DFT results

We ran rev-vdW-DF2 on *IrH(PF3)4 → *Ir(PF3)4 + *H on CO*-precovered Ir(111), 5.6 CO* nm⁻² (in-plane cell area 1.61 nm²) (remark: the barrier may be too high, as the path starts above the reactants' lowest state) and found that its Ir-H distance in the transition state (breaking bond) is 2.40 Å, its magnitude of the transition state's imaginary frequency (rigid slab) is 106 cm-1, its net Bader charge on the adsorbate in the transition state is -0.06 e and its zero-point correction to the forward barrier is -0.10 eV.